First-principles data

LiGeBiS3 (P3m1) was studied in HSE, where its elastic constant C33 equals 59.75 GPa, its elastic constant C44 equals 4.53 GPa and its Poisson's ratio (Hill) equals 0.359.
SnMgAg2S4 (I-42m) was studied in LDA, where its theoretical minimum direct band gap equals 0.425 eV.
Within SevenNet-l3i5 (machine-learned potential), Y6C2N (C2/m) (+3% biaxial strain parallel to (010)) is found to have an atomic volume of 23 Å³ per atom.
Sn4NO (I4_1md) was studied in HSE, where its near-Fermi-level density of states (DOS, window half-width ≈ 0.4 eV) equals 0.303 states/eV per atom.
Within r²SCAN+D3(BJ), Sn2VTiS8 (P-3m1) (-3.6% biaxial strain parallel to (0001)) is found to have a theoretical energy gap of 0.0 eV.
Ga6ScY (P4/mmm) was studied in r²SCAN, where its formation energy per atom equals -0.5 eV per atom.
MoVSi3C5 (P3m1) (lattice parameters set to TaMoSi3C5 values) was studied in r²SCAN+rVV10, where its near-Fermi-level density of states (DOS, window half-width ≈ 0.2 eV) equals 0.298 states/eV per atom.
Ga2B2As3Sb (P3m1) (-2% biaxial strain parallel to (10-10)) was studied in r²SCAN, where its near-Fermi-level density of states (DOS, window half-width ≈ 0.2 eV) equals 0.130 states/eV per atom, its energy relative to the unstrained structure equals 9.194 meV/atom and its mean biaxial stress (tension positive) equals -3.990 GPa.